First-principles data

P6_3/mmc PtSb (10-11) on top of P6_3/mmc Ti2AlN (10-10) by r²SCAN+rVV10 => work of separation (WoS) 2.61 J/m2, minimum distance across the interface d_min 2.12 Å, work function of PtSb minus that of Ti2AlN 0.970 eV
R-3m SrNiF6(11-20) on P42/mnm TiO2(100) by r²SCAN+rVV10 => work of separation (WoS) 0.215 J/m2, minimum distance across the interface d_min 2.36 Å, interface dipole Δ -0.190 eV
R-3m strontium nitride iodide (10-11) on top of Fd-3m silicon (100), fit 2 by r²SCAN+rVV10 => work of separation (WoS) 0.682 J/m2, minimum distance across the interface d_min 2.63 Å, interface dipole Δ -1.27 eV
Pmmn TaNi3(001) on Pm-3m ThRh3(111) by r²SCAN+rVV10 => work of separation (WoS) 4.16 J/m2, minimum distance across the interface d_min 2.44 Å, work function of TaNi3 minus that of ThRh3 1.01 eV
Fm-3m Al(111) on R-3c Ga2O3(0001) by r²SCAN+rVV10 (remark: this method failed a lab check: work of separation) => work of separation (WoS) 1.86 J/m2
Pnma strontium zirconate (010) on top of F-43m gallium arsenide (100), fit 2 by r²SCAN+rVV10 => work of separation (WoS) 1.33 J/m2, minimum distance across the interface d_min 1.88 Å, interface dipole Δ -0.832 eV
F-43m cadmium sulfide (110) on top of P6_3/mmc silver cobalt oxide (10-10) by r²SCAN+rVV10 => work of separation (WoS) 0.805 J/m2, minimum distance across the interface d_min 2.21 Å, interface dipole Δ -0.171 eV
R-3m KHoS2 (0001) on top of C2/m alumina (100) by r²SCAN+rVV10 => work of separation (WoS) 0.205 J/m2, minimum distance across the interface d_min 2.85 Å, interface dipole Δ -0.312 eV
Fm-3m aluminum (110) on top of Pbcn calcium metaborate (001) by r²SCAN+rVV10 (remark: this method failed a lab check: work of separation) => work of separation (WoS) 0.518 J/m2
P6_3/mmc indium monoselenide (0001) on top of I-42d magnesium germanium arsenide (110) by r²SCAN+rVV10 => work of separation (WoS) 0.203 J/m2, minimum distance across the interface d_min 3.44 Å, interface dipole Δ -0.0248 eV
Fm-3m yttrium dodecaboride (110) on top of P6_3/mmc vanadium aluminum carbide (0001), fit 2 by r²SCAN+rVV10 => work of separation (WoS) 5.17 J/m2, minimum distance across the interface d_min 1.98 Å, work function of YB12 minus that of V2AlC 0.421 eV
P6_3mc magnesium telluride (10-10) on top of Pmn2_1 copper selenophosphate (010) by r²SCAN+rVV10 => work of separation (WoS) 0.423 J/m2, minimum distance across the interface d_min 2.60 Å, interface dipole Δ 0.479 eV